DFT results

When Sn_{Zr} in monoclinic ZrO2 [#14] (charge +1, spin 1/2, about C1 symmetry, nucleus: Zr with 7 O at 2.04 to 2.25 Å, 2.22 Å from the atom with the most spin) is calculated with r2SCAN on HSE06 geometries (remark: the isotropic part lacks core polarization; in a test radical the isotropic part was over 25% off the all-electron value), the ⁹¹Zr anisotropic hyperfine coupling constant b (A∥ = a + 2b) is 0.42 MHz.